Computed values

Cr2TiNbO8 (Imm2); PBE+U; volume: 11 Å³/atom
KLiSi2O5 (P21); HSE06; theoretical lowest direct bandgap: 6.46 eV
NaTi2Cd2C (P63/mmc); r2SCAN; enthalpy of formation: -0.4 eV/atom
Ba<sub>4</sub>CaSbTl<sub>2</sub> (I4/mcm); r2SCAN+rVV10; energy relative to competing phases: 31 meV/atom; density of states at the Fermi energy: 0.27 per eV per atom
Be<sub>3</sub>C<sub>6</sub>Lu<sub>2</sub>Si<sub>3</sub> (P31m); r2SCAN; mass per unit volume: 5.84 g/cm3; E<sub>coh</sub>: 5.92 eV/atom
Co3Mn3W2O12 (P1); r2SCAN+U; enthalpy of formation: -1.9 eV/atom
LiLuO<sub>2</sub> (I4<sub>1</sub>/amd); HSE06; theoretical lowest direct bandgap: 5.75 eV; mass per unit volume: 7.40 g/cm3
Cs<sub>2</sub>CuF<sub>4</sub> (Cmce); r2SCAN (remark: the magnetic order is undecided); magnetization M: 0.1 μB/atom
Tm2O2Se (P-3m1); r2SCAN; volume: 16 Å³/atom
Mn4Co4BP3 (Pmn21); r2SCAN; enthalpy of formation: -0.5 eV/atom
GeSmZn (P6<sub>3</sub>/mmc); PBE (remark: 4f levels left out); theoretical band gap E<sub>g</sub>: 0.0 eV
BaLiO<sub>4</sub>V (C2/m); r2SCAN; volume: 14 Å³/atom
F<sub>4</sub>Si (I-43m); DD-r2SCANH; DD-r²SCANH direct–fundamental gap difference E<sub>g</sub>,dir − E<sub>g</sub>: 0.70 eV
Ag<sub>2</sub>BaPb<sub>2</sub> (I4/mmm); r2SCAN; mass per unit volume: 8.78 g/cm3; energy relative to competing phases: 53 meV/atom; E<sub>coh</sub>: 3.02 eV/atom; density of states at the Fermi energy: 0.36 per eV per atom
MnFeGe (P-3m1); PBE; mass per unit volume: 8.27 g/cm3; energy relative to competing phases: 24 meV/atom; E<sub>coh</sub>: 4.27 eV/atom; density of states at the Fermi energy: 0.72 per eV per atom
B<sub>2</sub>NiO<sub>4</sub> (C2); r2SCAN+U; volume: 8 Å³/atom
Tl2AlF5 (P4/mmm); HSE06; theoretical lowest direct bandgap: 4.24 eV
AuCNb<sub>2</sub> (P6<sub>3</sub>/mmc); r2SCAN+rVV10; mass per unit volume: 11.04 g/cm3; energy relative to competing phases: 1 meV/atom; E<sub>coh</sub>: 6.75 eV/atom; density of states at the Fermi energy: 0.50 per eV per atom
B<sub>2</sub>Ni<sub>2</sub>Y (I4/mmm); r2SCAN; magnetization M: 0.1 μB/atom
Na6MgSi8 (Pa-3); r2SCAN; magnetization M: 0.0 μB/atom
AuITe (P2<sub>1</sub>/c); r2SCAN+D4; magnetization M: 0.0 μB/atom
Ag<sub>2</sub>IKS (Fmm2); r2SCAN+rVV10; mass per unit volume: 5.07 g/cm3; energy relative to competing phases: 109 meV/atom; E<sub>coh</sub>: 2.99 eV/atom
CaCl<sub>2</sub>Cu<sub>3</sub>H<sub>6</sub>O<sub>6</sub> (C2); r2SCAN+rVV10; mass per unit volume: 3.35 g/cm3; energy relative to competing phases: 13 meV/atom; E<sub>coh</sub>: 3.96 eV/atom
CsS<sub>2</sub>Sb (C2/c); r2SCAN+rVV10; mass per unit volume: 3.73 g/cm3; energy relative to competing phases: 27 meV/atom; E<sub>coh</sub>: 3.30 eV/atom
MgO<sub>3</sub>Po (P6<sub>3</sub>); HSE06; theoretical band gap E<sub>g</sub>: 4.8 eV
CsCu<sub>3</sub>Te<sub>2</sub> (P-3m1); HSE06; theoretical lowest direct bandgap: 2.03 eV
Sc3C2Cl (P63/mmc); HSE06; theoretical lowest direct bandgap: 1.29 eV
anti-post-perovskite NPV<sub>3</sub>; PBEsol+DMFT at 600 K with a fixed double counting, paramagnetic; paramagnetic DMFT band gap: 0.0 eV; correlation-induced mass enhancement calculated with DMFT: 1.3; DMFT electronic specific heat coefficient per formula unit: 11.5 mJ/(mol K²); largest DMFT instantaneous local moment m<sub>inst</sub> along the spin quantisation axis: 1.83 μ_B; DMFT long-time local moment along one axis in the paramagnetic state, maximum over sites: 0.2 μ_B [experiment: band gap = 0 eV (filled Re3B type, a metal, no gap)]
CrF<sub>6</sub>Mg (R-3); HSE06; theoretical lowest direct bandgap: 3.29 eV
AgTi<sub>6</sub>Zn<sub>2</sub> (I4/mmm); r2SCAN; mass per unit volume: 5.91 g/cm3; energy relative to competing phases: 1 meV/atom; E<sub>coh</sub>: 3.90 eV/atom; density of states at the Fermi energy: 0.75 per eV per atom
AsHfIr (Pnma); r2SCAN; mass per unit volume: 15.11 g/cm3; energy relative to competing phases: 131 meV/atom; E<sub>coh</sub>: 6.32 eV/atom; density of states at the Fermi energy: 0.13 per eV per atom
CsAu3O2 (P-3m1); r2SCAN; volume: 26 Å³/atom